compound & symmetry & method & remark & ω$_{max}$(Γ) [cm-1] \\
\hline
Mo2PtCo & Pmm2 & EAM (force field) & without LO-TO splitting & 209 \\